DFT results

According to r2SCAN+rVV10 shifted to the HSE06 gap, YPbCsBr₆ in P312, no. 149 has an index of refraction at 589 nm for light polarized perpendicular to the c-axis of 1.90 and a c-axis refractive index at 589 nm of 1.85.